First-principles data

Rb3Ac2UTe6 (C2/m) by r2SCAN+rVV10 → energy of formation -1.6 eV per atom
monoclinic La4PdSSe2 (P2/m, No. 10) by r2SCAN+rVV10 → mean Bader basin volume (La) 23.2 Å³, mean Bader basin volume (Pd) 33.0 Å³, mean Bader basin volume (Se) 32.6 Å³, mean Bader basin volume (S) 28.7 Å³
orthorhombic BaO6Si2Sn (Cmcm, No. 63) by DFT-r2SCAN → bulk modulus 79 GPa
orthorhombic Ga4Ir5Sr2 (Fmmm, No. 69) by DFT-r2SCAN → shear modulus 54.7 GPa, Young's modulus 144 GPa, Poisson ratio 0.31, density 11.3 g/cm³, hydrostatic bulk modulus 125 GPa, universal anisotropy index 0.31